DFT results

## Y5Rh2Sn in I4/mcm
r2SCAN meta-GGA results
ρλ product along the least favorable axis: 25.7 ×10⁻¹⁶ Ω m²

## TlPbTiBr6 in No. 1
r2SCAN+U+rVV10 results
mean atomic volume: 30 Å^3/atom

## Ca2IrZn2 in No. 12
r2SCAN meta-GGA results
per-atom electron population of the occupied Ir(5d) states: 8.8
DOS-weighted average of E − EF over occupied Ir 5d states: -2.16 eV
per-atom electron population of the occupied Zn(3d) states: 10
DOS-weighted average of E − EF over occupied Zn 3d states: -7.28 eV

## MgMnSnO4 in No. 74
r2SCAN+U results
electron DOS effective mass: 0.33 m₀
effective density of states in the conduction band at 300 K: 4.7e+18 cm⁻³
spacing of the two lowest conduction bands in the spin channel of the CBM: 2.19 eV
mh: 2.9 m₀
DOS effective mass m*_DOS (holes): 6.1 m₀
hole effective density of states (Nv) at 300 K: 3.8e+20 cm⁻³

## MgCuAl in No. 38
r2SCAN meta-GGA results
C_abs/V of a small sphere in water (400–700 nm): 9.7 μm²/μm³
C_abs/V of a small sphere in water (700–1350 nm): 2.7 μm²/μm³

## CaIn2Si2O8 in No. 14
r2SCAN meta-GGA results
distance between the nearest silicon and oxygen atoms: 1.62 Å
distance between the nearest indium and oxygen atoms: 2.05 Å
distance between the nearest calcium and oxygen atoms: 2.35 Å

## C15H10BrClO2S in No. 2
r2SCAN+rVV10 results
distance between the nearest carbon and hydrogen atoms: 1.08 Å
distance between the nearest carbon and oxygen atoms: 1.36 Å
C–C nearest-neighbor distance: 1.37 Å
distance between the nearest oxygen and sulfur atoms: 1.50 Å
distance between the nearest carbon and chlorine atoms: 1.74 Å
distance between the nearest carbon and bromine atoms: 1.90 Å

## K6HBr3Cl2 in No. 12
r2SCAN+rVV10 results
average QTAIM atomic volume of K: 22.3 Å3
average QTAIM atomic volume of H: 26.6 Å3
average QTAIM atomic volume of Br: 46.2 Å3
average QTAIM atomic volume of Cl: 39.5 Å3

## C3H5NS2 in P-1
r2SCAN+rVV10 results
formation energy relative to the convex hull: 147 meV atom⁻¹
cohesive energy: 4.24 eV/atom
calculated density: 1.66 g/cc

## Pt6Cu5Si in No. 65
r2SCAN meta-GGA results
formation energy: -0.3 eV/atom

## Sr2Cu2SeSF2 in P4mm
r2SCAN shifted to the HSE06 gap results
no(589 nm): 2.43
index of refraction along c at a wavelength of 589 nm: 2.26

## CrMnPtGa in No. 216
r2SCAN meta-GGA results
ε2 at 3 eV excluding the intraband (Drude) term: 12
ε2 at 5 eV excluding the intraband (Drude) term: 9.2

## Rh2GaP in P21/c
r2SCAN meta-GGA results
reflectivity for light of wavelength 450 nm: 48 %
reflectivity for light of wavelength 550 nm: 49 %
reflectivity for light of wavelength 633 nm: 48 %
reflectivity for light of wavelength 650 nm: 48 %

## Fr2TlYbF6 in No. 225
r2SCAN meta-GGA results
per-atom electron population of the occupied Yb(4f) states: 13
band center ε_4f − E_VBM of occupied Yb states: -1.25 eV
per-atom electron population of the occupied F(2p) states: 5.7
band center ε_2p − E_VBM of occupied F states: -3.14 eV

## TaIrCu4 in F-43m
r2SCAN meta-GGA results
mean atomic volume: 13 Å^3/atom

## K3NdSm2O6 in No. 12
r2SCAN meta-GGA results
formation energy: -2.9 eV/atom

## Y6AsS5 in No. 12
r2SCAN meta-GGA results
C46: 32.9 GPa

## MnPd4Pt in Cmmm
r2SCAN meta-GGA results
ε2 at 3 eV excluding the intraband (Drude) term: 13
ε2 at 5 eV excluding the intraband (Drude) term: 5.1

## YCrSi2 in No. 63
r2SCAN meta-GGA results
average QTAIM atomic volume of Y: 15.4 Å3
average QTAIM atomic volume of Cr: 13.6 Å3
average QTAIM atomic volume of Si: 20.9 Å3

## Fe4IrGa in No. 123
r2SCAN meta-GGA results
ε2 at 3 eV excluding the intraband (Drude) term: 16
ε2 at 5 eV excluding the intraband (Drude) term: 7.0

## Ba3PuRe2N8 in No. 164
r2SCAN meta-GGA results
net magnetization: 0.0 μ_B/atom

## Tl5I2Cl3 in C2/m
HSE06 hybrid DFT results
computed direct band gap: 2.71 eV
computed band gap in the presence of spin-orbit coupling: 2.44 eV
computed direct band gap with SOC: 2.45 eV

## Mg2HfPd8 in No. 12
r2SCAN meta-GGA results
bare Drude plasma energy: 3.51 eV
minimum unscreened plasma energy over polarizations: 3.00 eV
ħω of the lowest plasmon: 9.30 eV
−ε1/ε2 at 633 nm: 0.09
solar absorptance at zero transmittance: 40 %
luminous transmittance of a 10 nm thick film: 21 %

## CsV3[BP2O8(OH)2]2·2H2O in No. 12
HSE06 hybrid DFT results
computed Eg: 3.0 eV